Simulation summary

rev-vdW-DF2 run on P in-diffusion saddle point for the Si termination of CoSi₂(111), 2.0 P atoms/nm², between its most stable site up to 2.58 Å deep and that 2.58 to 5.16 Å deep (remark: a whole plane shifted sideways, so it may depend on the slab's size; the saddle leads to a state with a displaced host atom) finished: smaller of the two phosphorus normal-mode frequencies transverse to the reaction path with the host immobilized = 284 1/cm